zinc(II) oxide, N_{i}, charge 0, spin 1/2, about Cs symmetry, nucleus: O with 4 Zn at 1.96 to 1.97 Å, 3.21 Å from the atom with the most spin, mean of 2 alike by r2SCAN on HSE06 geometries (remark: in a test radical the isotropic part was over 25% off the all-electron value) -> ¹⁷O A_iso -2.38 MHz, anisotropic part b of the ¹⁷O hyperfine interaction (A∥ = a_iso + 2b) -1.04 MHz